We ran PET-OMAD-S (machine-learned potential) on GaZnAuTi (Pmmm) and found that its bulk modulus is 123 GPa.
We ran PET-OMAD-S (machine-learned potential) on Nb3Ru2Mo2 (R-3m) and found that its bulk modulus is 227 GPa.
We ran PET-MAD-S 1.6 (machine-learned potential) on Pb3CdSSeTe2 (Cm) and found that its bulk modulus is 29 GPa.
When ZrCrN (P4/nmm) is calculated with MACE-MPA-0 (machine-learned potential), the bulk modulus is 232 GPa.